DFT results

formula & symmetry & case & theory & theoretical band-gap energy [eV] \\
\hline
MgZnSSe & #24 & - & GW (G0W0 from PBE) & 3.49 \\
PtNi2 & #71 & (001)-oriented surface, 15.5 Å thick film & PBEsol & 0.00 \\
ordered GaSe0.75S0.25 & #8 & - & revTPSS & 1.29 \\
Sn3S2Se4 & #146 & sheet, 2 ML & PBE+D3 & 0.88 \\